crystal; symmetry; system; functional; result
CaZn3Se4; Amm2; -; PBE; "density 4.135 g/cm³; mean distance to the nearest neighbour 2.517 Å; lattice constant a 4.189 Å; lattice constant b 10.10 Å; lattice constant c 10.48 Å; mean distance from the Se site to its 4 nearest neighbours 2.587 Å"
ZrTiO4; I-4m2; -1% biaxial strain in the (001) plane; PBE; lowest optical phonon at the zone centre (negative if imaginary) -140.6 cm⁻¹